First-principles data

When La2Cu4GaSn3 (P-4m2) is calculated with r²SCAN, the electric field gradient Vzz at La is 5.03 ×10²¹ V/m², the quadrupole asymmetry parameter for lanthanum is 0.33, the La quadrupolar coupling magnitude is 25.1 MHz, the highest NQR transition frequency for La is 5.31 MHz, the electric field gradient Vzz at Ga is -7.34 ×10²¹ V/m² and the quadrupole asymmetry parameter for gallium is 0.00.
We ran r²SCAN on RuAcGeN (No. 129) and found that its Fermi-level DOS including spin-orbit effects is 0.27 per eV per atom.
We ran r²SCAN on Ga7BN8 (No. 8) and found that its ∂Eg/∂p is 27.7 meV/GPa, its computed bandgap volume deformation potential αV is -5.80 eV and its modulus of hydrostatic compression is 209 GPa.
We ran r²SCAN on Cd2VO7P (No. 8) and found that its mh* at 26° from [101] is 1.2 m0, its hole effective mass along b is 3.0 m0 and its mh* at 4° from [10−1] is 7.8 m0.
We ran r²SCAN on ZnPd2Ca (No. 166) and found that its electric field gradient Vzz at Ca is -3.65 ×10²¹ V/m², its quadrupole asymmetry parameter for calcium is 0.00, its Ca quadrupolar coupling magnitude is 3.60 MHz, its highest NQR transition frequency for Ca is 0.772 MHz, its electric field gradient Vzz at Pd is 8.29 ×10²¹ V/m² and its quadrupole asymmetry parameter for palladium is 0.00.
We ran r²SCAN on PdSr2Ge2 (No. 12) and found that its Sr 4d projected DOS at the Fermi level (states/eV per Sr atom) is 0.35, its Pd 4d projected DOS at the Fermi level (states/eV per Pd atom) is 0.26, its Ge 4s projected DOS at the Fermi level (states/eV per Ge atom) is 0.017 and its Ge 4p projected DOS at the Fermi level (states/eV per Ge atom) is 0.66.
When EuNa3F6 (No. 148) is calculated with r²SCAN, the formation energy per atom is -3.32 eV per atom.
We ran r²SCAN on Cu7SrO12 (No. 204) and found that its 3d orbital population per Cu atom (occupied states) is 9.0, its occupied Cu 3d band center relative to the Fermi level is -3.28 eV, its 2p orbital population per O atom (occupied states) is 5.0 and its occupied O 2p band center relative to the Fermi level is -3.06 eV.
When Ba2CuTaS5 (Cmc21) is calculated with r²SCAN, the formation energy per atom is -1.55 eV per atom.
We ran r²SCAN on LaTiSn (P4/nmm) and found that its magnetization M is 0.12 μ_B/atom.
We ran HSE on AmCsI3 (No. 63) and found that its computed smallest direct gap is 2.10 eV.
When Sc6Si2TeSe3 (No. 12) is calculated with r²SCAN, the 5p orbital population per Te atom (occupied states) is 4.6, the occupied Te 5p band center relative to the Fermi level is -4.23 eV, the 4p orbital population per Se atom (occupied states) is 4.8 and the occupied Se 4p band center relative to the Fermi level is -4.61 eV.